Task: estimate the r²SCAN+rVV10 result for polar orthorhombic (Pca21) Hf0.5Zr0.5O2 with Ca on 3.12% of the cation sites and compensating vacancies on 1.56% of the O sites ((001) film at 0% biaxial strain, one quasi-random Zr16Hf15CaO63 cell, lowest unconstrained path found for polarization reversal in 32 formula units).
Answer: V‡ per cation site 33.79 Å3 and calculated electronic band gap (at the transition state) 4.0 eV